Compound & Space group & System & Theory & Remark & Average high-frequency dielectric constant & Static refractive index n(0) averaged over directions \\
\hline
Ba2Sr2AgAuO4F2 & Cm, No. 8 & superlattice, 2/2 stacking & GGA-PBEsol & - & 3.780 & 1.944 \\
Li2Lu2Pd2SiGe & R3m, No. 160 & superlattice, 1/1 stacking & GGA-PBEsol & doubtful & 20.87 & 4.569 \\